First-principles data

compound; space group; system; functional; remark; result
Si; Fd-3m, no. 227; interstitial K at the perfect 60° dislocation, Burgers vector 1/2⟨110⟩, line along ⟨110⟩, glide plane (111), core structure: glide set, with a 5/7 ring and its core atoms paired along the line, one defect per 15.4 Å of line; r²SCAN; "this method missed its lab check; the clean dislocation would itself be charged"; defect–dislocation binding energy for q = +1, positive for attraction 4.51 eV
SiC; P63mc, no. 186; Ta on Si's site at the C core of the basal 90° Shockley partial, 4H polytype, Burgers vector 1/3⟨1-100⟩, line along ⟨11-20⟩, glide plane (0001), core structure: glide set, with the double-period reconstruction, one defect per 12.3 Å of line; r²SCAN; "this method missed its lab check in Si; an electronic state is unsure"; "binding energy to the dislocation (positive = attractive) for a mid-gap Fermi level, charge state -1 at the core and +1 in the bulk 1.28 eV; defect–dislocation binding energy for q = +1, positive for attraction 0.86 eV; defect–dislocation binding energy for q = 0, positive for attraction 1.52 eV"